Calculated properties

According to DFT (PBEsol), the band of the C-C stretch of CH3 bonded to C (mixed with the rock of CH3 bonded to C; one mode per cell) at the reacting site before the step O-H* + O-Ru(EtCp)* → (O)2Ru* + EtCpH (earlier: Ru(EtCp)(dmpd) binds at O-H and loses dmpd as Hdmpd; dmpd = 2,4-dimethylpentadienyl) on amorphous SiO2 with 4.1 OH per nm² (1.5 nm² cell) (remark: not checked against measurements; one small patch, and a learned potential made the glass; rough, from few k-points) has a per-cell infrared absorption intensity summed over x and y in the surface plane of 20 km/mol.
According to DFT (PBEsol), the band of the Si-H stretch of SiH bonded to three Si (4 modes per cell) at the reacting site after the step GeCl4(g) → GeCl3* + Cl* (at two bonded surface atoms (bare Si and bare Si)) on Si(110) surface with all other sites capped by H (cell area 1.3 nm²) (remark: not checked against measurements; the product may have lower forms) has an IIR per cell (E ⊥ surface) of 8.0 km/mol.